Computed values

[r2SCAN] In-Ga-Zn oxide (amorphous, 1:3:6 metal atomic ratio), O atom (bonded to 1 In, 1 Ga and 2 Zn; 3.37 Å from the defect) at an O vacancy (charge +2; the missing O was bonded to 2 Ga and 1 Zn; nearest metals Ga at 2.0 Å, Zn at 2.5 Å, Zn at 3.1 Å, Ga at 3.2 Å and Zn at 3.4 Å) (remark: such values missed their lab check; a learned potential made the glass; includes a lasting rearrangement of the glass): ¹⁷O quadrupolar coupling constant C_Q = -3.60 MHz, quadrupole asymmetry parameter η = 0.34
[DD-RSH-CAM] orthorhombic Sb2Se3 (Pnma), Bi on Se's site, on the 4c site with 3 Sb neighbours at a mean 2.87 Å (remark: this method missed its lab check): lowest stable charge state = -1 e
[harmonic transition-state theory on RPBE//rev-vdW-DF2] reaction Ti(N(CH3)2)2Cl2* + Si* → Ti(N(CH3)2)2Cl* + SiCl* on Si/Ti-terminated C54-TiSi2(131) (axes a < b < c) (remark: the saddle has no imaginary mode on a rigid slab; the barrier may be too low, as DFT didn't follow the whole path): log10 of the forward rate constant in s⁻¹ at 200 °C, per site at unit coverages = 3.9, log10 of the forward rate constant in s⁻¹ at 300 °C, per site at unit coverages = 5.8, log10 of the forward rate constant in s⁻¹ at 400 °C, per site at unit coverages = 7.1, log10(k_rev/s⁻¹) at 300 °C, per site at unit coverages = 1.0
[PBEsol ΔSCF on r2SCAN+rVV10 geometries] clean anatase-TiO2(101) slab, surface Ti atom (bonded to 5 O and H; 0.8 Å below the adsorbate-free surface's top heavy atom) beside intact adsorbed SiHMe3, coverage 0.86 per nm² (remark: its lab check passed, but had no case like this; its calibration, in a metal, may not carry over; less sure for a transition metal in a compound): Ti 2p3/2 binding energy (referenced to the vacuum level of the adsorbate-free surface, calibrated to one measured line) = 462.86 eV
[ωB97M-V//PBE0-D3(BJ)] the gas-phase reaction [B(SiH3)3]2 → 2 B(SiH3)3 (remark: not checked against measurements): reaction free energy at 500 K and 1 bar = 121 kJ mol⁻¹, reaction free energy at 700 K and 1 bar = 81 kJ mol⁻¹
[DD-PBE0 on HSE06 geometries] hexagonal lanthanum(III) oxide, Si_La–Zr_La pair, charge +1, spin 1/2, about Cs symmetry, nucleus: La with 7 O at 2.37 to 2.72 Å, 5.76 Å from the atom with the most spin, mean of 2 alike (remark: hardly checked against measurements for such a metal; this charge is never the stable one; the isotropic part lacks core polarization): A_iso(¹³⁹La) = 7.67 MHz, b(¹³⁹La) (A∥ = a_iso + 2b) = 0.29 MHz
[transition-state theory on r2SCAN+rVV10] bare Ir(111) facet, reaction OMe* → H2C=O* + H* (ligand's decomposition on a metal; following MeOH → OMe* + H), 1.02 nm² cell: log10 k (k in s⁻¹) at 100 °C = 11.1, log10 k (k in s⁻¹) at 200 °C = 11.4, log10 k (k in s⁻¹) at 300 °C = 11.6, log10 k (k in s⁻¹) at 400 °C = 11.8
[HSE06] Y3Al5O12 garnet, point defect Ce_Y, with the pure elements as reservoirs (remark: a hybrid suits this metal reservoir poorly; not checked against measurements): energy of defect formation with the Fermi level at the gap centre = 0.09 eV, favoured charge state with the Fermi energy at the middle of the band gap = 0.00 e, formation energy in the +1 charge state with the Fermi level at the valence band maximum = -2.97 eV, formation energy in the 0 charge state with the Fermi level at the valence band maximum = 0.09 eV, formation energy in the -1 charge state with the Fermi level at the valence band maximum = 6.28 eV
[ωB97M-V/SMD//B3LYP-D4] HF-mediated Zn–S bond scission in the ZnS model cluster Zn(OH)(H2O)2-SH in water, 3 further explicit waters, etchant at 1 mol/L, a path on which the metal first binds the new group (remark: this method missed its lab check; includes the metal's uptake of water; the metal may hold too few waters): E_elec(RC) rel. to isolated reactants = -109.5 kJ mol⁻¹, Eel(TS1, Zn-F formation) − Eel(separated reactants) = -81.8 kJ mol⁻¹, electronic energy, with respect to the isolated reactants, of the intermediate with the bond unbroken and a new group other than H2O bound to the metal centre = -110.2 kJ mol⁻¹, electronic energy of the second transition state (Zn–S bond breaking) with respect to the isolated reactants = -48.3 kJ mol⁻¹, E_elec(PC) rel. to isolated reactants = -54.6 kJ mol⁻¹
[HISS] missing oxygen atom in amorphous In-Ga-Zn oxide with In, Ga and Zn in the atomic ratio 5:1:6, 162-atom sample no. 7 (remark: a learned potential made the glass; not checked against measurements; corrected for the glass's own relaxation): minimax barrier for long-range diffusion starting at the lowest-energy site, charge state +2 = 1.64 eV
[RPBE//rev-vdW-DF2] SiH3CH3(ads) → CH3(ads) + SiH3(ads) on Si-terminated MoSi2(112) (tetragonal phase) precovered with 12.1×10¹⁴ O atoms/cm², 1.24 nm² cell (remark: the surface itself rearranges; the layer has a lower arrangement that the search missed; may include a further rebuilding of the surface; only an estimate, as no saddle converged): forward barrier Ea,fwd, referenced to the adsorbed reactant = 1.79 eV
[ωB97M-V//ωB97X-D3(BJ)] gas-phase dissociation SbCl2(NEt2)⁻ → SbCl2 + NEt2⁻ (remark: not checked against measurements): dissociation energy D_0 = 3.19 eV
[HSE06 on r2SCAN geometries] In-Ga-Zn oxide (amorphous, 10:1:1 metal atomic ratio), In atom (bonded to 6 O; 3.70 Å from the defect) at interstitial H (charge -1; as a hydroxyl; nearest metals Zn at 2.5 Å, In at 2.6 Å, In at 2.8 Å, In at 2.9 Å and In at 3.3 Å) (remark: such values missed their lab check, which had only other elements; a learned potential made the glass; it may ionize in a larger cell; metals trap two of the electrons, and in HSE06 such forms are almost never as stable as charge +1): C_Q(¹¹⁵In) = -149 MHz
[r2SCAN+rVV10//rev-vdW-DF2] HF(ads) → F(ads) + H(ads) on Mo3Si(110) (Si termination) with 17.7 F nm⁻² preadsorbed, 1.35 nm² cell (remark: the same calculation in rev-vdW-DF2 missed its lab check on clean surfaces' barriers; the surface itself rearranges; the layer rearranges into a higher form than its reference, and a lower one may exist; the barrier may be too high, as the path starts above the reactants' lowest state): reverse activation barrier from the separately adsorbed products = 1.80 eV
[harmonic transition-state theory on rev-vdW-DF2] reaction Cu(cyclo[CCHCHCHCH])* → Cu* + cyclo[CCHCHCHCH]* on Al/Cu-terminated θ-CuAl2(101) (remark: this method missed its lab check on barriers): decadic logarithm of the forward rate coefficient in s⁻¹ at 200 °C = 6.8, decadic logarithm of the forward rate coefficient in s⁻¹ at 300 °C = 7.9, decadic logarithm of the forward rate coefficient in s⁻¹ at 400 °C = 8.6, log10(k_rev/s⁻¹) at 300 °C, per site at unit coverages = 6.8
[HSE06 on r2SCAN geometries] amorphous In-Zn mixed oxide with a molar In-to-Zn ratio of 1:2, O atom (bonded to 1 In and 3 Zn; 2.42 Å from the defect) at an O vacancy (charge +2; the missing O was bonded to 4 Zn; nearest metals Zn at 2.0 Å, Zn at 2.4 Å, Zn at 2.8 Å, Zn at 2.8 Å and Zn at 3.1 Å) (remark: such values missed their lab check; a learned potential made the glass; includes a lasting rearrangement of the glass): ¹⁷O quadrupolar coupling constant C_Q = 4.33 MHz
[harmonic transition-state theory on optB88-vdW//rev-vdW-DF2] CH3CHCH2(ads) → CH3CHCH(ads) + H(ads) on Si-terminated Mo5Si3(110) (remark: the same calculation in rev-vdW-DF2 missed its lab check on barriers): decadic logarithm of the forward rate coefficient in s⁻¹ at 200 °C = 5.4, decadic logarithm of the forward rate coefficient in s⁻¹ at 300 °C = 6.7, decadic logarithm of the forward rate coefficient in s⁻¹ at 400 °C = 7.6, log10(k_rev/s⁻¹) at 300 °C, per site at unit coverages = 6.4, log10 of the fraction of gas-phase collisions with the surface that lead to reaction at 300 °C = -0.1
[transition-state theory on HSE06-D3(BJ)//r2SCAN+rVV10] Ge(111), with one H on each top Ge atom, etch step (*Ge)SiHCl2 + HF(g) → *GeH + SiHCl2F(g) (HF breaking the last Si-Ge back bond), 1.25 nm² cell (remark: r2SCAN+rVV10 missed its lab check on barriers): log10 of the reaction rate per free site in s⁻¹ from the gas phase at 1 Torr and 25 °C = -20.7, log10 of the reaction rate per free site in s⁻¹ from the gas phase at 1 Torr and 250 °C = -10.6, log10 of the reaction rate per free site in s⁻¹ from the gas phase at 1 Torr and 600 °C = -5.2, log base 10 of the per-second reaction rate constant of the adsorbed species at 25 °C = -14.4, log base 10 of the per-second reaction rate constant of the adsorbed species at 250 °C = -3.3
[r2SCAN+rVV10] 6-cation-layer rutile (P42/mnm) TiO2(110) slab in vacuum, 2×1 cell, bare, doped with 1 Ba for Ti and 1 O vacancy per 38 Å² cell, dopants in the middle layers (remark: not checked against measurements): layer-resolved mean bond-vector change on doping, cation layer 1 from either surface, face-averaged = 0.04 angstrom, layer-resolved mean bond-vector change on doping, cation layer 2 from either surface, face-averaged = 0.12 angstrom, layer-resolved mean bond-vector change on doping, cation layer 3 from either surface, face-averaged = 0.56 angstrom
[r2SCAN] antipolar orthorhombic (Pbca) ZrO2 with Y on 12.5% of the cation sites and W on 6.25% of the cation sites, stress-free, one quasi-random Zr26Y4W2O64 cell (remark: not checked against measurements): shortest axis of the pseudocubic unit cell = 5.077 angstrom, intermediate pseudocubic lattice constant = 5.123 angstrom, longest pseudocubic lattice parameter = 5.288 angstrom
[RPBE on r2SCAN geometries] titanium diboride (No. 191), point defect Sn_i (remark: not checked against measurements; may not be converged with the cell's size; it pushes an atom of B off its site): heat of solution of Sn from bulk tin = 13.61 eV
[LC-ωPBE-D3(BJ)/SMD//B3LYP-D4] aqueous-phase scission of the silicon–oxygen bond in SiF3-OSi(OH)3 (a molecular model for SiO2) by the OH⁻ ion, no further explicit waters, etchant at 1 mol/L, associative path (remark: this method missed its lab check; with so few waters the barrier may be far off): activation free energy at 25 °C (largest rise from the reactants or any earlier minimum) = 91.8 kJ mol⁻¹, log10(k_Eyring/s⁻¹) per bond at 25 °C with 1 mol/L etchant = -3.3
[PBEsol] Na_1 on clean MgO(100) (remark: the same calculation in r2SCAN+rVV10 missed its lab check on barriers): surface migration energy by the hopping mechanism, easiest direction = 0.139 eV
[PBEsol at r2SCAN's lattice] α-aluminium oxide, C_Al–Zn_Al pair, charge +1, C1 symmetry, local vibrational mode: the 3rd highest of 3, mostly of atoms other than the defect's C (remark: its lab check passed, but had no case like this): mode frequency (harmonic) = 1036 cm^-1
[ωB97M-V//r2SCAN+rVV10] trisilylamine adsorbed on hydroxylated bixbyite In2O3(111), with 3.4 bridging OH per nm², coverage 0.56 per nm², intact (remark: not checked against measurements; at best metastable, as a reacted form is lower in r2SCAN+rVV10; a bond of the surface opens): adsorption energy, negative when adsorption is favourable = -1.41 eV
[r2SCAN ΔSCF on HSE06 geometries] SiO2 on a 4H-SiC(11-20) substrate, C atom (bonded to 2 C at 1.64 to 1.65 Å and 1 Si at 1.82 Å; 0.7 Å from the defect's centre; 1.2 Å into the 4H-SiC from the interface) at a Si vacancy (charge -2; 0.7 Å into the 4H-SiC from the interface) in a stack (remark: atoms' shifts narrowly missed their lab check; one small model of the interface; atoms move off their sites; not converged with the cell's size): C 1s core-level shift relative to the same atom in the defect-free structure = -1.15 eV
[DD-RSH-CAM] cubic cadmium(II) telluride, point defect P_i: r_min(P–Te), charge state q = +3 = 2.54 angstrom, r_min(P–Cd), charge state q = +1 = 2.48 angstrom, r_min(P–Te), charge state q = 0 = 2.45 angstrom, r_min(P–Cd), charge state q = -1 = 2.47 angstrom
[PBEsol + Landauer transport] F at the Σ17 (410)[001] symmetric tilt grain boundary in fcc Cu, substituting for Cu, 3.79 solute atoms per nm² (remark: the same calculation in r2SCAN missed its lab check on pure metals' clean boundaries; the solute changed the boundary's structure; may not be converged): additional specific resistance due to the solute = 0.35 fΩ m², resistance-area product = 0.478 fΩ m², mean electron reflectivity = 35.3 %, conductance per area from the Landauer formula = 0.7376 ×10¹⁵ S/m²
[HSE06] Al2SbAs (No. 115), point defect F_As, an ordered alloy: r_min(F–Al), charge state q = +2 = 1.89 angstrom, off-center displacement of F (charge state +2) = 1.11 angstrom, r_min(F–Al), charge state q = 0 = 1.88 angstrom, off-center displacement of F (charge state 0) = 1.36 angstrom
[RPBE//rev-vdW-DF2] formation of CH2OH* and H* from CH3OH* on the Ru(10-15) slab with Cp preadsorbed at a surface density of 1.8 nm⁻², 1.69 nm² cell (remark: the barrier may be too high, as the path starts above the reactants' lowest state): forward barrier Ea,fwd, referenced to the adsorbed reactant = 0.75 eV, reverse activation barrier from the separately adsorbed products = 0.93 eV
[r2SCAN] amorphous In-Ga oxide (In:Ga = 1:5), Ga atom (bonded to 4 O; 3.55 Å from the defect) at an O vacancy holding one H (charge -1; as H on metal; the missing O was bonded to 1 In and 2 Ga; nearest metals Ga at 1.3 Å, Ga at 1.8 Å, In at 2.4 Å, Ga at 3.1 Å and Ga at 3.6 Å) (remark: such values missed their lab check; a learned potential made the glass; the structure isn't a minimum in HSE06; it may ionize in a larger cell; metals trap two of the electrons, and in HSE06 such forms are almost never as stable as charge +1): nuclear quadrupole coupling constant C_Q of ⁷¹Ga = 21.0 MHz, quadrupole asymmetry parameter η = 0.55
[PBEsol on HSE06 geometries] w-aluminium nitride, B_Al–N_i pair, charge +1, spin 1, about Cs symmetry, nucleus: Al with 4 N at 1.84 to 1.89 Å, 2.66 Å from the atom with the most spin, mean of 2 alike (remark: the ground state is unsure): ²⁷Al nuclear quadrupole coupling constant (NQCC) = 11.7 MHz, N↑ − N↓ in the atom's Voronoi cell = 0.033 electrons